First-principles data

[transition-state theory on ωB97M-V//r2SCAN+rVV10] methylated amorphous SiO₂ with 2.8 × 10¹⁴ Si-CH₃/cm² and 1.4 × 10¹⁴ OH/cm² (SiOCH model), reaction C3H9Si* + H2 → C3H10Si + H* at a full inhibitor layer of (diethylamino)trimethylsilane (bound by SiMe3(NEt2) + H* → SiC3H9* + C4H11N; 0.7 per nm²), lateral cell area 1.45 nm², under 10 Pa of gas (remark: r2SCAN+rVV10 missed its lab check on layers' densities and losses; one patch of a glass that a learned potential made; the slab may have a lower form): log10 of the site-normalized net reaction rate in s⁻¹ at 150 °C, with competing channels neglected = -29.5, log10 of the site-normalized net reaction rate in s⁻¹ at 250 °C, with competing channels neglected = -23.4, log10 of the site-normalized net reaction rate in s⁻¹ at 350 °C, with competing channels neglected = -19.2, log10 of the site-normalized net reaction rate in s⁻¹ at 450 °C, with competing channels neglected = -16.1